{"formula": "PdNiSi2 (palladium nickel silicide)", "sg": "Pmn21, orthorhombic", "case": "substitutional In on the Si site (site 2 of 2), site fraction 1/16", "xc": "PBE", "lattice constant a [Å]": 3.399, "lattice constant b [Å]": 5.498, "lattice constant c [Å]": 5.994, "mean distance from the doped site to its 8 nearest neighbours [Å]": 2.687, "change in volume per atom [%]": 2.110}
{"formula": "CdSnAs2 (cadmium tin arsenide)", "sg": "R-3m, rhombohedral", "case": "(11-20) surface, thickness t = 8.0 Å", "xc": "LDA", "calculated band gap [eV]": 0.00, "experiment": "bulk CdSnAs2 (chalcopyrite, I-42d): band gap 0.26 eV (0 K)"}
{"formula": "h-ZrRuP", "sg": "P-62m", "case": "(10-10) surface, 16.7 Å film", "xc": "PBEsol", "mean distance to the nearest neighbour [Å]": 2.511, "distance between the film's outermost nuclei [Å]": 15.40, "shortest distance between two atoms [Å]": 2.409}
{"formula": "AgAuSSe", "sg": "R3m, rhombohedral", "case": "(11-20) surface, thickness t = 6.0 Å", "xc": "PBEsol", "remark": "doubtful: it includes the strain energy of another functional's geometry", "surface energy [J/m²]": 0.15}